α-Al2O3 (space group R-3c), Cl on O's site next to Y on Al's site, charge 0, spin 1/2, about C1 symmetry, nucleus: Y with 8 O at 2.09 to 3.07 Å and 1 Cl at 2.44 Å, part of the defect and with the most spin; PBEsol on HSE06 geometries (remark: this charge is never the stable one); integrated spin magnetization in the atom's Voronoi volume 0.247 electrons
Hf(OiPr)4 adsorbed on Si0.5Ge0.5(100)-(2×1), with one H on each dimer atom, molecular adsorption, coverage 0.41 nm⁻²; r²SCAN+rVV10 (remark: one random arrangement of the alloy; at best metastable, as a reacted form is lower in r2SCAN+rVV10); closest nonbonded contact between adsorbate Hf and surface H 3.40 Å; largest-magnitude change in Hf-O bond length on adsorption (signed) 0.018 Å
reaction Cu(hfac)2* → Cu(hfac)* + hfac* on Al-terminated θ-CuAl2(001) precovered with 21.9 Cu per nm², 1.83 nm² cell, hfac: hexafluoroacetylacetonate; optB88-vdW//rev-vdW-DF2 (remark: the same calculation in rev-vdW-DF2 missed its lab check on clean surfaces' barriers; the surface itself rearranges; the layer rearranges into a lower form than its reference; it may split as it lands; counts from the reactant's rearranged layer; the layer is metastable; only an estimate, as no saddle converged); activation energy from the adsorbed reactant 0.53 eV
w-AlN, pair made of interstitial hydrogen and zirconium substituting for aluminum (H_i–Zr_Al), charge +1, spin 1/2, about Cs symmetry, nucleus: Al with 4 N at 1.88 to 1.90 Å, 3.63 Å from the atom with the most spin; r²SCAN on HSE06 geometries (remark: this charge is never the stable one; the sign means little, as η is near 1); ²⁷Al CQ -1.64 MHz
Si3H8* → SiH3SiH2* + SiH3* on NbSi2(10-12) with Si termination and a CH3 precoverage of 7.8 per nm², slab cell with a surface area of 1.53 nm²; harmonic transition-state theory on rev-vdW-DF2 (remark: this method missed its lab check on clean surfaces' barriers; the surface itself rearranges; it may split as it lands; the saddle has no imaginary mode on a rigid slab; the layer rearranges into a higher form than its reference, and a lower one may exist; may include a further rebuilding of the surface; further bonds break past the saddle); log10 k_fwd (s⁻¹) at 200 °C -1.1; log10 k_fwd (s⁻¹) at 300 °C 0.8; log10 k_fwd (s⁻¹) at 400 °C 2.1
monoclinic ZrO2, pair made of an oxygen vacancy and lanthanum substituting for zirconium (V_O–La_Zr), charge 0, spin 1/2, on the O site with 3 Zr at a mean 2.09 Å, about C1 symmetry, nucleus: O with 4 Zr at 2.09 to 2.28 Å, 2.09 Å from the atom with the most spin; r²SCAN on HSE06 geometries; eQV_zz/h at the ¹⁷O nucleus -0.77 MHz; integrated spin magnetization in the atom's Voronoi volume 0.011 electrons
bare NiSi (010) substrate (Pnma axes, b < a, c), N atom (bonded to 3 C, and to Si of the surface) of intact adsorbed NMe3, adsorbate coverage of 0.89 per nm²; PBEsol ΔSCF on r²SCAN+rVV10 geometries (remark: its lab check passed, but had no case like this; the thin slab distorts; the surface is metastable, as it has a lower form); EB(N 1s) (EF = 0, calibrated to one experimental line) 401.19 eV
Ge(001)-(2×1):H surface, apart from the reacting sites, reaction Si3H8(g) → SiH(SiH3)2* + H* (dissociative adsorption; SiH(SiH3)2 goes to the Ge atom and H to the Sn atom) at the two atoms of one dimer (bare Ge and bare Sn), in-plane supercell area 2.56 nm²; transition-state theory on HSE06-D3(BJ)//r²SCAN+rVV10 with a ωB97M-V cluster correction (remark: r2SCAN+rVV10 missed its lab check on barriers; a lower path may exist); log10 of the reaction rate per free site in s⁻¹ from the gas at 1 Torr and 300 °C -3.5; log10 of the reaction rate per free site in s⁻¹ from the gas at 1 Torr and 400 °C -2.8; log10 of the reaction rate per free site in s⁻¹ from the gas at 1 Torr and 500 °C -2.2; log10 of the surface reaction rate constant in s⁻¹, starting from the adsorbed state, at 300 °C 2.4; log10 of the surface reaction rate constant in s⁻¹, starting from the adsorbed state, at 400 °C 3.9; log10 of the surface reaction rate constant in s⁻¹, starting from the adsorbed state, at 500 °C 5.1